Calculated properties

A Zn atom (neighbours O at 1.94, 2.00 and 2.00 Å; H at 1.61 Å; nearest metal Ga at 2.81 Å; 1.61 Å from the defect) at an O vacancy holding one H (charge -1; as H on metal; the missing O was bonded to 1 In, 1 Ga and 1 Zn; nearest metals In at 1.6 Å, Ga at 1.7 Å, Zn at 2.5 Å, Zn at 2.7 Å and Ga at 3.7 Å) in amorphous form of InGaZnO4 was studied in r2SCAN (remark: such values missed their lab check; a learned potential made the glass; metals trap two of the electrons, and in HSE06 such forms are almost never as stable as charge +1), where its quadrupole coupling C_Q of ⁶⁷Zn equals 17.5 MHz and its field-gradient asymmetry η equals 0.69. Within ωB97M-V/SMD//B3LYP-D4, the first transition state in the aqueous cleavage of the Si-O bond of Si(CH3)3-OSiH3 (a cluster model of a low-k organosilicate) by NH3 (3 further explicit waters, etchant at 1 mol/L, associative path; at this point: Si-N forms) is found to have a Si-O Wiberg bond order (bond to the leaving group) of 0.59, an intrinsic atomic orbital charge on the central Si of 1.51 e, an intrinsic atomic orbital charge on the leaving O of -0.99 e and a Si-N Wiberg bond order (forming bond) of 0.12. Within rev-vdW-DF2, O_ad on the Al/Rh-terminated (110) facet of RhAl is found to have a shortest bond from adsorbate O to surface Al of 1.81 Å and a shortest bond from adsorbate O to surface Rh of 2.27 Å. A Ga atom (bonded to 4 O; 2.46 Å from the defect) at interstitial H (charge +1; as a hydroxyl; nearest metals Ga at 2.4 Å, Ga at 2.5 Å, In at 2.6 Å, In at 2.9 Å and In at 3.1 Å) in amorphous In-Ga oxide (In:Ga = 1:2) was studied in r2SCAN (remark: such values missed their lab check; a learned potential made the glass), where its quadrupole coupling C_Q of ⁷¹Ga equals 8.0 MHz and its field-gradient asymmetry η equals 0.57. gaseous Rh(SiH3)(acac)2 (acac: acetylacetonate) was studied in ωB97X-D3(BJ), where its dipole moment equals 0.41 D. Within ωB97M-V//ωB97X-D3(BJ), the gas-phase dissociation AlCl3(NCMe)⁻ → AlCl3⁻ + MeCN (NCMe: acetonitrile) (remark: not checked against measurements) is found to have a dissociation energy at 0 K of 1.20 eV. Within r²SCAN with spin–orbit coupling + Boltzmann transport with a constant mean free path, orthorhombic PtTaTe5 (Cmcm, #63) (crystal structure from r²SCAN, cell edges a, b, c in order of increasing length) (remark: the same calculation in r2SCAN missed its lab check; without dispersion, so weakly bound layers or chains may lie too far apart; so anisotropic that a polycrystal's value can lie far from the mean) is found to have an ordinary weak-field Hall coefficient at 295 K (negative if electron-like) (field along a) of 15.3 ×10⁻¹⁰ m³/C, an ordinary weak-field Hall coefficient at 295 K (negative if electron-like) (field along b) of 12.1 ×10⁻¹⁰ m³/C, an ordinary weak-field Hall coefficient at 295 K (negative if electron-like) (field along c) of 2.39 ×10⁻¹⁰ m³/C and an ordinary weak-field Hall coefficient at 295 K (negative if electron-like) (averaged over directions) of 9.91 ×10⁻¹⁰ m³/C. SiH2N(CH3)2* → N(CH3)2* + SiH2* on Ni-terminated δ-Ni2Si(100) (b < a < c) was studied in harmonic transition-state theory on rev-vdW-DF2 (remark: this method missed its lab check on barriers), where its log10 of the forward rate constant in s⁻¹ (200 °C) equals -0.5, its log10 of the forward rate constant in s⁻¹ (300 °C) equals 1.8, its log10 of the forward rate constant in s⁻¹ (400 °C) equals 3.4 and its log10 of the backward rate constant in s⁻¹ (300 °C, per site at unit coverages) equals 7.0. the reaction CHOH* → HCO* + H* on Al-terminated γ-TiAl(110) was studied in r²SCAN+rVV10//rev-vdW-DF2 (remark: not checked against measurements; the slab's lower magnetic state isn't used), where its reaction energy (each species adsorbed separately) equals -1.32 eV. Within PBEsol on HSE06 geometries, the complex formed by sulfur on a lattice site and aluminum on a lattice site in silicon-I (q = 0, S = 1/2, approximate Cs symmetry) is found to have a net spin on all the Al atoms of 0.02 electrons, a net spin on all the S atoms of 0.05 electrons and a net spin on all the Si atoms of 0.93 electrons. gaseous AlCl2 (name: aluminium dichloride) was studied in ωB97X-D3(BJ), where its zero-point energy equals 0.075 eV. SiCl2CH3* on Co/Si-terminated CoSi(100) was studied in rev-vdW-DF2 (remark: this method missed its lab check), where its formation energy (against CH4(g), SiH4(g), HCl(g) and H2(g)) equals -2.86 eV. Within PBE0-D3(BJ)/SMD//B3LYP-D4, the wet-etch step in which aqueous HF2⁻ breaks the Si-Ge bond of the SiGe cluster model SiH(GeH3)F-GeH3 (1 M etchant, 3 more waters treated explicitly, associative channel) (remark: this method missed its lab check; the change with temperature is unreliable; rough, as its top isn't a saddle; B3LYP-D4 and ωB97M-V disagree, so the saddle may be misplaced; ωB97M-V's barriers for Ge and SiGe are far above those from measured etch rates) is found to have a log10 of the Eyring rate per bond in s⁻¹ (80 °C, 1 mol/L of etchant) of 2.1. A Si dangling bond (backed by two Si and one Ge, a model of the Pb1 centre) near the interface of SiO2 on strained Si0.75Ge0.25(001), lattice-matched in-plane to Si (1.0 Å into the Si0.75Ge0.25 from interface 1, total charge 0, reaction: Si-H + H2O → Si-OH + H2) was studied in r²SCAN+rVV10 (remark: one path at one site in one model; the products have a lower arrangement; not checked against measurements), where its energy of the final state relative to the neutral passivated site alone and H2O in the gas equals 0.18 eV. Within PBEsol, the bcc Mo(110)/H (12.5 atoms/nm²)/bcc Mo(110) interface (bottom-up layer sequence, 0° between close-packed rows) (remark: the same calculation in r2SCAN missed its lab check; an idealized interface) is found to have a work of separation (at the weakest cut) of 4.53 J/m². the acid dissociation [CeCl(H2O)7]²⁺ ⇌ [CeCl(OH)(H2O)6]⁺ + H⁺ in water was studied in r²SCAN-D4/SMD//B3LYP-D4 with 12 explicit outer waters (remark: the same calculation in ωB97M-V/SMD missed its lab check; the method's mean absolute error on like measurements is 2.6 log units; Ce's f orbital was held fixed, which can move it by several kJ/mol), where its pKa at 25 °C equals 6.9. interstitially incorporated Mo in amorphous Ga2O3 (mean of per-cell minimum-energy sites) was studied in r²SCAN+rVV10 on r²SCAN geometries (remark: not checked against measurements; a learned potential made the glass), where its transition level above valence band (+5/+4) equals 0.60 eV and its transition level above valence band (+4/+3) equals 1.33 eV. Within scalar-relativistic CCSD(T), the Li + N system (two neutral atoms in free space) (lowest state identified, atoms colliding head-on, vs. initial relative kinetic energy) (remark: not checked against measurements) is found to have a distance of closest approach (at 1 eV) of 1.269 Å, a distance of closest approach (at 3 eV) of 1.160 Å, a distance of closest approach (at 10 eV) of 0.911 Å, a distance of closest approach (at 30 eV) of 0.638 Å, a distance of closest approach (at 100 eV) of 0.4213 Å and a distance of closest approach (at 300 eV) of 0.2743 Å. Within HSE06 ΔSCF on r²SCAN+rVV10 geometries, an I atom (bonded to Al of the surface; one of 2 alike) of reacted SiH2I2 (split into SiH (on O), H (on Al) and 2 × I (on Al)) on bare α-Al2O3(0001) (coverage 0.73 per nm²) (remark: its lab check passed, but had no case like this; other products may be lower) is found to have a core-level I 3d5/2 binding energy (from the vacuum level of the adsorbate-free surface, calibrated to one measured line) of 623.65 eV. RuO on I-precovered Ru(0001) (5.9 I/nm²) (A = 1.02 nm²) was studied in rev-vdW-DF2 (remark: this method missed its lab check on clean surfaces), where its formation energy (against Ru(s), H2O(g) and H2(g)) equals 1.47 eV and its change in adsorption energy from the clean surface (positive if weaker) equals 0.25 eV. Within PBE0-D3(BJ)//ωB97X-D3(BJ), the gas-phase dissociative electron attachment e⁻ + InCl(NEtMe) → InCl + NEtMe⁻ (remark: not checked against measurements) is found to have a thermochemical threshold energy at 0 K of 0.03 eV. a free-standing fluorite (Fm-3m) CeO2(111) slab with 5 cation layers (H2O uptake: 5 per 51 Å² per face) was studied in LDA on r²SCAN+rVV10 geometries (remark: not checked against measurements), where its energy relative to the bulk cubic (fluorite, Fm-3m) phase and free H2O at 0 K equals -229.7 meV per cation. Within a collision-limit estimate on ωB97M-V//PBE0-D3(BJ), the gas-phase reaction ReCp(C2H4)(CO)2 → ReCp(C2H4)(CO) + CO (remark: not checked against measurements) is found to have a log10 of an upper bound on the high-pressure rate constant in s⁻¹ (200 °C) of -7.5, a log10 of an upper bound on the high-pressure rate constant in s⁻¹ (300 °C) of -3.1 and a log10 of an upper bound on the high-pressure rate constant in s⁻¹ (400 °C) of 0.1. Within harmonic transition-state theory on optB88-vdW//rev-vdW-DF2, the dissociation of adsorbed Si2H6 into 2 adsorbed SiH3 on Si-terminated IrSi(011) (lattice parameters b < a < c) (remark: the same calculation in rev-vdW-DF2 missed its lab check on barriers; it probably has a faster way to split; only an estimate, as no saddle converged; further bonds break past the saddle) is found to have a log10 of the forward rate constant in s⁻¹ (200 °C) of 4.3, a log10 of the forward rate constant in s⁻¹ (300 °C) of 5.5, a log10 of the forward rate constant in s⁻¹ (400 °C) of 6.4, a log10 of the backward rate constant in s⁻¹ (300 °C, per site at unit coverages) of -11.8 and a log10 of the reaction probability per collision from the gas (300 °C) of -6.1. wurtzite AlN with Be on 6.25% of the cation sites and compensating vacancies on 2.08% of the N sites (stress-free, one quasi-random Al45Be3N47 cell) was studied in r²SCAN+rVV10 (remark: this method missed its lab check), where its electromechanical coupling kt² equals 7.3 %. Within rev-vdW-DF2, the reaction SiH* → H* + Si* on Si-terminated ZrSi2(021) (axes c < a < b) (remark: not checked against measurements) is found to have a reaction energy (each species adsorbed separately) of -0.23 eV. Si–O bond cleavage in SiH2(OSiH3)–OSiH3 (hydrogen silsesquioxane cluster model) by F⁻ in aqueous solution (1 M etchant, 3 more waters treated explicitly, associative channel) was studied in r²SCAN-D4/SMD//B3LYP-D4 (remark: this method missed its lab check; no saddle was found, so a constrained structure stands in for it), where its Gibbs energy of the first transition state relative to the separated reactants (Si-F forms, 25 °C) equals 124.5 kJ/mol and its Gibbs energy of the second transition state relative to the separated reactants (Si-O breaks, 25 °C) equals 61.3 kJ/mol. Within r²SCAN-D4//ωB97X-D3(BJ), the gas-phase ion-pair formation e⁻ + Ru(allyl)I(CO) → Ru(allyl)(CO)⁺ + I⁻ + e⁻ (remark: not checked against measurements) is found to have a thermochemical threshold energy at 0 K of 7.06 eV. gaseous TiCl4(CO)⁺ (doublet, cation of: carbonyltetrachlorotitanium) was studied in ωB97X-D3(BJ), where its highest Hirshfeld spin population on one Cl atom equals 0.50 and its Hirshfeld spin population on the carbonyl ligand equals 0.00. Random vacancies on the Si sublattice of tetragonal tungsten disilicide (I4/mmm, #139) (18% of Si sites, equivalent to 12.2 per 100 total lattice sites) was studied in PBEsol (remark: a cell changed shape, which a film might not allow), where its typical distance from W to the nearest W equals 3.05 Å, its typical distance from W to the nearest Si equals 2.53 Å and its typical distance from Si to the nearest Si equals 2.54 Å. The reaction Hf(OtBu)4 → Hf(OtBu)3* + OtBu* (Hf(OtBu)4 = tetrakis(tert-butoxo)hafnium) at a full inhibitor layer of pyridine (bound by pyridine → C5H4N* + ½ H2; 4.7 per nm²), less one molecule per cell, on clean W(110) surface (1.48 nm² supercell, gas pressure 10 Pa) was studied in transition-state theory on optB88-vdW//r²SCAN+rVV10 (remark: not checked against measurements; from a constrained structure, not a true saddle; the inhibitors move aside, over an unknown barrier; with estimated vibrations), where its log10 of the rate constant of the reaction from the adsorbed state in s⁻¹ (250 °C) equals -25.9. Within PBEsol, wz-AlN:Zn,Hf with 8.33% Zn and 8.33% Hf as percentages of all cation sites ((0001) film, ε_xx = ε_yy = +3%, single SQS cell (Al40Zn4Hf4N48)) (remark: not checked against measurements) is found to have a static permittivity perpendicular to c (at fixed strain) of 9.69 and a static permittivity along c (at fixed strain) of 13.44.